Computed values

At the r2SCAN meta-GGA level, EuGe2-type BaSi2 (under biaxial strain of -1.5% in the (11-20) plane) shows an average DOS within approximately ±0.2 eV of the Fermi level of 0.307 states/eV per atom, a Fermi-surface average of vF of 5.842 10⁵ m/s, an energy relative to the unstrained structure of 4.320 meV per atom and an average of the two in-plane principal stresses (tension taken as positive) of -1.800 GPa.
According to vdW-DF3-opt1, Cu2GeS3 [Imm2] (+0.5% biaxial strain in the (001) plane) has an average DOS within approximately ±0.2 eV of the Fermi level of 0.102 states/eV per atom.